Calculated properties

[PET-OMat-S (machine-learned potential)] HfTiGe2Si2 in F222: shear modulus (VRH average) = 84.34 GPa, Hill-averaged Young's modulus = 205.5 GPa
[MACE-MPA-0 (machine-learned potential)] Sc6TiAlN8 in Fm-3m: shear modulus (VRH average) = 164.0 GPa, Hill-averaged Young's modulus = 396.0 GPa, highest zone-center phonon frequency of the computed cell = 652.5 cm^-1, mixing enthalpy with respect to Pm-3m Sc3AlN4 and Pm-3m Sc3TiN4 = -10.17 meV/atom